## Ga2PbSe2S2 (No. 66)
r2SCAN+rVV10 results
m*_DOS (electrons): 1.1 m₀
effective DOS Nc (T = 300 K): 2.7e+19 per cm³
energy separation between the two lowest conduction bands: 0.59 eV
hole mass: 0.71 m₀
hole density-of-states effective mass: 1.3 m₀
effective density of states at the valence band edge at 300 K: 3.7e+19 per cm³

## Al13Ag2 (No. 2)
r2SCAN meta-GGA results
elastic shear modulus: 35.5 GPa
Young's modulus: 94.7 GPa
ν: 0.33
ρ_calc: 3.87 g cm⁻³
hydrostatic bulk modulus: 93.8 GPa
elastic anisotropy index Aᵁ: 0.05

## Cs2CuBr4 (Pnma)
r2SCAN+rVV10 results
elastic stiffness constant C44: 1.7 GPa
elastic stiffness constant C55: 5.9 GPa
elastic stiffness constant C66: 4.2 GPa

## Ru2CoO6 (No. 65)
r2SCAN+U results
formation energy from the elements: -1.23 eV per atom

## Ni2Hf2Sb (No. 127)
r2SCAN meta-GGA results
free-carrier plasma frequency: 3.15 eV
RMS Fermi velocity: 4.40 ×10⁵ m/s
ρ0 × λ: 23.4 ×10⁻¹⁶ Ω m²
lowest plasma frequency ωp: 2.40 eV
maximum plasma frequency: 4.26 eV
ρ × λ (best axis): 13.7 ×10⁻¹⁶ Ω m²

## Bi4Zn2Cu2Ca3 (No. 164)
r2SCAN+rVV10 results
electronic DOS at the Fermi energy: 0.021 per eV per atom

## FeTaHf (No. 107)
r2SCAN meta-GGA results
ε1 at 633 nm: 0.51
optical dielectric constant (imaginary part, 633 nm): 29

## Ga2Cs4S5 (No. 2)
r2SCAN+rVV10 results
mean atoms-in-molecules (AIM) charge on Cs: 0.80 e
mean atoms-in-molecules (AIM) charge on Ga: 1.27 e
mean atoms-in-molecules (AIM) charge on S: -1.15 e